reaction SiH3CH3* → CH3* + SiH3* on Si-terminated CoSi2(111) precovered with 0.7 iPr-dad per nm², 1.49 nm² cell, iPr-dad: 1,4-diisopropyl-1,4-diazabutadiene / rev-vdW-DF2 (remark: this method missed its lab check on clean surfaces' barriers; the clean surface's cell may differ in width) / change in transition-state energy from the clean surface, with both energies relative to the gas: 0.12 eV